Simulation summary

W (110), bare, MoCl5 adsorbed on a full inhibitor layer of bis(dimethylamino)dimethylsilane (bound by SiMe2(NMe2)2 → SiC4H12N* + C2H6N*; 1.3 per nm²), 1.48 nm² cell / transition-state theory on r2SCAN+rVV10 (remark: not checked against measurements; the adsorbed precursor is ionized, so this holds only at about one per cell; with estimated vibrations) / Arrhenius E_des for intact molecular desorption at 400 °C: 1.96 eV / lg(A/s⁻¹) for desorption of the undissociated molecule, T = 400 °C: 16.8 / log10 of the molecular desorption rate constant in s⁻¹ at 250 °C: -2.1 / log10 of the molecular desorption rate constant in s⁻¹ at 400 °C: 2.2 / log10 of the molecular desorption rate constant in s⁻¹ at 550 °C: 4.8
appearance of O⁺ from gaseous MnO3 under electron impact (co-products: MnO2 + 2 e⁻) / r2SCAN-D4//ωB97X-D3(BJ) (remark: not checked against measurements; the double hybrid and the other functionals disagree) / thermochemical threshold Eth(0 K): 18.17 eV